formula; system; theory; remark; result
free pair of neutral neon and krypton atoms; most stable electronic state found, E = 0 for the dissociated atoms; scalar-relativistic PBE0; the same calculation in r2SCAN missed its lab check on noble gases' repulsion below 80 eV; "potential energy of interaction with the atoms 0.15 Å apart 11866.7 eV; potential energy of interaction with the atoms 0.2 Å apart 6942.1 eV; potential energy of interaction with the atoms 0.25 Å apart 4401.5 eV; potential energy of interaction with the atoms 0.3 Å apart 2893.2 eV; potential energy of interaction with the atoms 0.35 Å apart 1969.7 eV; potential energy of interaction with the atoms 0.4 Å apart 1387.0 eV"
free pair of neutral sulfur and nickel atoms; most stable electronic state found, E = 0 for the dissociated atoms; scalar-relativistic PBE0; not checked against measurements; potential energy of interaction with the atoms 1.8 Å apart -3.140 eV
free pair of neutral yttrium and xenon atoms; most stable electronic state found, E = 0 for the dissociated atoms; scalar-relativistic LDA; not checked against measurements; "potential energy of interaction with the atoms 0.8 Å apart 621.8 eV; potential energy of interaction with the atoms 0.9 Å apart 399.2 eV; potential energy of interaction with the atoms 1 Å apart 268.5 eV; potential energy of interaction with the atoms 1.1 Å apart 185.5 eV; potential energy of interaction with the atoms 1.2 Å apart 129.9 eV; potential energy of interaction with the atoms 1.3 Å apart 91.89 eV"
an isolated pair of neutral B and Lu atoms; lowest electronic state found, relative to the separate atoms; scalar-relativistic Hartree-Fock; not checked against measurements; "potential energy of interaction with the atoms 0.15 Å apart 10516.4 eV; potential energy of interaction with the atoms 0.2 Å apart 5791.8 eV; potential energy of interaction with the atoms 0.25 Å apart 3503.0 eV; potential energy of interaction with the atoms 0.3 Å apart 2276.1 eV; potential energy of interaction with the atoms 0.35 Å apart 1544.4 eV; potential energy of interaction with the atoms 0.4 Å apart 1074.1 eV"
free pair of neutral manganese and iron atoms; most stable electronic state found, E = 0 for the dissociated atoms; scalar-relativistic MP2; "not checked against measurements; less sure, as one determinant describes the pair poorly; far from CCSD(T), as second order isn't enough"; "potential energy of interaction with the atoms 1.3 Å apart 3.120 eV; potential energy of interaction with the atoms 1.4 Å apart -1.028 eV; potential energy of interaction with the atoms 1.5 Å apart -6.642 eV; potential energy of interaction with the atoms 1.6 Å apart 1.979 eV"
free pair of neutral potassium and cadmium atoms; most stable electronic state found, E = 0 for the dissociated atoms; scalar-relativistic Hartree-Fock; not checked against measurements; "potential energy of interaction with the atoms 3.25 Å apart 0.320 eV; potential energy of interaction with the atoms 3.5 Å apart 0.178 eV"
free pair of neutral lithium and hafnium atoms; most stable electronic state found, E = 0 for the dissociated atoms; scalar-relativistic r²SCAN; not checked against measurements; "potential energy of interaction with the atoms 0.125 Å apart 9118.2 eV; potential energy of interaction with the atoms 0.15 Å apart 6518.9 eV; potential energy of interaction with the atoms 0.2 Å apart 3609.1 eV; potential energy of interaction with the atoms 0.25 Å apart 2180.5 eV; potential energy of interaction with the atoms 0.3 Å apart 1415.8 eV; potential energy of interaction with the atoms 0.35 Å apart 966.2 eV"
an isolated pair of neutral Co and Xe atoms; lowest electronic state found, relative to the separate atoms; scalar-relativistic r²SCAN; "not checked against measurements; r2SCAN's free Co atom has a configuration that isn't the lowest in CCSD(T)"; "potential energy of interaction with the atoms 1 Å apart 158.2 eV; potential energy of interaction with the atoms 1.1 Å apart 99.77 eV; potential energy of interaction with the atoms 1.2 Å apart 65.15 eV; potential energy of interaction with the atoms 1.3 Å apart 42.58 eV; potential energy of interaction with the atoms 1.4 Å apart 27.81 eV; potential energy of interaction with the atoms 1.5 Å apart 18.07 eV"